Calculated properties

compound, symmetry, case, method, remark, result
orthorhombic LiNb4O6, Pmmm, "neutral V_Nb center (site 1 of 3), vs. pure elements, 33 atoms/cell", DFT (PBEsol), -, formation enthalpy 2.82 eV
rhombohedral AuAg3In, R3m, -, DFT (PBEsol), -, heat of formation 0.01 eV per atom
Mg3ZnAl, C2/m, "(110) surface, 12.5 Å film", r2SCAN+D3(BJ), -, vacuum work function 3.70 eV
hexagonal Sc3Rh2In3, P-62m, -, HSE06 hybrid DFT, doubtful: it includes the strain energy of another functional's geometry, heat of formation -0.82 eV per atom
cubic PdNi5Te8, F-43m, -, HSE06 hybrid DFT, doubtful: it includes the strain energy of another functional's geometry, heat of formation -0.31 eV per atom
rhombohedral MnHfF6, R-3, -, DFT (PBEsol), -, maximum spin magnetic moment on a single atom 4.371 μ_B
Mg2CdZnSe4, P3m1, "(11-20) surface, 6.3 Å film", HSE06 hybrid DFT, -, EA 3.29 eV
trigonal Ti2CN, P3m1, "Mo_Ti center (site 1 of 6), substituted fraction x = 1/24", BEEF-vdW, doubtful: it includes the strain energy of another functional's geometry, substitution energy E_sub 2.36 eV
Co2AuS4, I41/amd, "Cu substituting for Au, 1 in 4", HSE06 hybrid DFT, doubtful: it includes the strain energy of another functional's geometry, substitution energy E_sub -0.81 eV
monoclinic In2Ti2O7, C2/m, "(110) surface plane, film 5.2 angstroms in thickness", HSE06 hybrid DFT, -, mean nearest-neighbor separation 1.861 angstrom; vertical distance between the film's topmost and bottommost nuclei 4.253 angstrom; shortest interatomic distance 1.793 angstrom
BaIr2In5, Immm, "(010) surface, 11.8 Å film", HSE06 hybrid DFT, doubtful: it includes the strain energy of another functional's geometry, surface energy per unit area 0.82 J m⁻²
Ge7Si5C2, R3m, "P substituting for Ge (site 7 of 7), 14.3% P", DFT-LDA, -, density of states within about 0.4 eV of the Fermi energy 0.148 states/eV per atom